PET-MAD-S 1.6 (machine-learned potential) gives N5 Ti8 (P-4m2) (-0.75% isotropic strain within the (100) plane) an E_strain of 1.842 meV atom⁻¹ and a mean in-plane stress σ∥ (positive = tensile) of -3.415 GPa.

PBE gives a nanosheet of Ga1 In1 S1 Se1 (+1.5% in-plane biaxial strain) an E_strain of 2.869 meV atom⁻¹ and a mean in-plane stress (σxx + σyy)/2 (negative in compression) of 1.070 N/m.